{"compound": "amorphous InGaZnO₄ (a-InGaZnO₄)", "system": "O atom (bonded to 2 Ga and 2 Zn; 3.48 Å from the defect) at an O vacancy holding one H (charge +1; as H on metal; the missing O was bonded to 2 In, 1 Ga and 1 Zn; nearest metals Ga at 2.0 Å, In at 2.3 Å, Zn at 2.3 Å, In at 2.4 Å and Zn at 3.3 Å)", "method": "r2SCAN", "remark": "such values missed their lab check; a learned potential made the glass", "¹⁷O quadrupolar coupling constant C_Q [MHz]": 4.41, "electric field gradient asymmetry parameter": 0.56}